{"formula": "tetragonal Sr2AlSbO6", "sg": "I4/m, tetragonal", "xc": "HSE06", "lowest Γ-point phonon frequency excluding acoustic modes (imaginary reported as negative) [cm⁻¹]": 21.31}
{"formula": "rhombohedral BaMg3C4N8", "sg": "R-3m, rhombohedral", "xc": "TM", "electron effective mass m* [m_0]": 0.55}
{"formula": "rhombohedral Pb4CdSTe4", "sg": "R3m, rhombohedral", "xc": "rev-vdW-DF2", "direction-averaged hole mass m_h (harmonic mean) [m_0]": 0.201}
{"formula": "monoclinic CuAg2C3N3S3", "sg": "Cm, monoclinic", "case": "+2.4% biaxial strain in the (001) plane", "xc": "PBEsol", "lowest Γ-point phonon frequency excluding acoustic modes (imaginary reported as negative) [cm⁻¹]": 40.18, "average ε_∞": 4.073, "orientationally averaged refractive index in the long-wavelength limit": 2.018}